| formula | space group | system | theory | remark | equilibrium activation energy Q for diffusion via Hf vacancies in the Hf-rich limit, measured from its lowest-energy site [eV] | equilibrium activation energy for diffusion by the N vacancy mechanism, relative to its most stable site (Hf-rich limit) [eV] | equilibrium activation energy for diffusion by the Hf vacancy mechanism, relative to its most stable site (N-rich limit) [eV] | equilibrium activation energy Q for diffusion via N vacancies in the N-rich limit, measured from its lowest-energy site [eV] |
|---|---|---|---|---|---|---|---|---|
| HfN | Fm-3m, cubic | solute Ag atoms, rich limits set by the pure elements or spontaneous vacancies, ignoring other compounds | DFT-r2SCAN | this method missed its lab check | 4.55 | 4.92 | 3.66 | 7.58 |